formula; space group; case; functional; remark; formation energy [eV]
In7AlP8; Fmm2; neutral P_In (site 1 of 3), pure-element reservoirs, 32-atom supercell; AM05; doubtful: it includes the strain energy of another functional's geometry; 2.16
Ga8P5As3; P1; neutral V_P (site 5 of 5), pure-element reservoirs, 32-atom supercell; PET-OMat-S (machine-learned potential); -; 3.09
CdGa2Se2Te2; P1; neutral V_Ga (site 2 of 2), pure-element reservoirs, 35-atom supercell; SevenNet-0 (machine-learned potential); -; 2.19
Sr6PtBi2; P-62m; neutral Sr-on-Bi antisite, 27-atom cell, from the pure elements; r2SCAN; -; 4.02
Y4ScS5; I4/mmm; neutral S vacancy (next to 6 Y), 50-atom cell, from the pure elements; HSE06; doubtful: it includes the strain energy of another functional's geometry; 4.18
Pt2PdSi4; R-3m; neutral N_i, pure-element reservoirs, 28-atom supercell; r²SCAN+rVV10+SOC; doubtful: it includes the strain energy of another functional's geometry; 0.68
Fe3Co; P4/nmm; neutral V_Fe (site 2 of 3), 32-atom cell, Co-rich growth conditions; r2SCAN; -; 2.50
Al8P7As; Pm; neutral As interstitial, 32-atom cell, from the pure elements; vdW-DF2; doubtful: it includes the strain energy of another functional's geometry; 5.53
IrCoPbO6; P312; neutral Pb_i, pure-element reservoirs, 27-atom supercell; r2SCAN; -; -0.04
Ba2CuGe3; Fmmm; neutral V_Ge (site 2 of 2), pure-element reservoirs, 24-atom supercell; r2SCAN; -; 1.95
InGa5Al2N8; C222; neutral H_i, pure-element reservoirs, 32-atom supercell; r2SCAN; -; 3.01
Ta2Rh5Ni; Pbam; neutral Ni vacancy, 32-atom cell, from the pure elements; MACE-MPA-0 (machine-learned potential); -; 2.41
H3CuZnO3Cl; P21/m; neutral H_i, pure-element reservoirs, 36-atom supercell; r2SCAN; -; 0.48
LiO2; P21/c; neutral V_O (3-fold site), 24-atom cell, O-rich growth conditions; r2SCAN; doubtful: it includes the strain energy of another functional's geometry; 0.51
Sr4GeTeI2; P2/m; neutral I_i, pure-element reservoirs, 32-atom supercell; r2SCAN; -; -1.29
KNaSn2Cl6; R3; neutral Sn_i, pure-element reservoirs, 30-atom supercell; AM05; doubtful: it includes the strain energy of another functional's geometry; 1.62
Ga2SeS; -; neutral Se_Ga (next to 1 Ga, 1 S and 2 Se) in a sheet, pure-element reservoirs, 32-atom supercell; r2SCAN; -; 3.13
Y4GaAsS2; P2/m; neutral Ga_S (site 1 of 2), pure-element reservoirs, 32-atom supercell; HSE06; doubtful: it includes the strain energy of another functional's geometry; 4.05
Ta2NbMoB4; Amm2; neutral V_B (site 1 of 3), pure-element reservoirs, 24-atom supercell; PET-OMAD-S (machine-learned potential); -; 2.39
HfCoNi4; F-43m; neutral V_Hf, pure-element reservoirs, 24-atom supercell; r2SCAN; doubtful: it includes the strain energy of another functional's geometry; 5.03
Fe2CoSnN; P4/mmm; neutral Co_Sn, pure-element reservoirs, 30-atom supercell; r2SCAN; -; -0.40
Ba2YAuO6; Fm-3m; neutral V_Y, pure-element reservoirs, 40-atom supercell; SevenNet-0 (machine-learned potential); -; 10.11
AuSb2F12; P-1; neutral V_F (site 3 of 6), pure-element reservoirs, 30-atom supercell; r2SCAN; doubtful: it includes the strain energy of another functional's geometry; 2.66
YCu3Al2; P6/mmm; neutral V_Cu, pure-element reservoirs, 36-atom supercell; PET-MAD-S 1.6 (machine-learned potential); -; 1.46
Sc2FeSiSn; C2/m; neutral Si_i, pure-element reservoirs, 30-atom supercell; PBEsol; -; 1.02
AlBiO4; Cmmm; neutral V_Al, pure-element reservoirs, 24-atom supercell; r2SCAN; -; 13.76
Ca2MgPd4Sb3; P-4m2; neutral Mg_Pd (site 2 of 3), pure-element reservoirs, 30-atom supercell; r2SCAN; -; 0.17
Mo5S6Se4; Cm; neutral S_i, pure-element reservoirs, 30-atom supercell; rVV10; -; 3.07
Tl2MnSnTe4; I-42m; neutral V_Sn, pure-element reservoirs, 32-atom supercell; PBEsol; not the ground state; 2.00
Ga3AlP3As; Pmm2; neutral V_As, pure-element reservoirs, 32-atom supercell; SevenNet-0+D3(BJ) (machine-learned potential); -; 2.91
In3GaAl4Sb8; Pm; neutral V_Sb (site 3 of 8), pure-element reservoirs, 32-atom supercell; r2SCAN; -; 2.39
In3SbSe2; I4/mmm; neutral In-on-Sb antisite, 30-atom cell, from the pure elements; r²SCAN+SOC; -; 0.38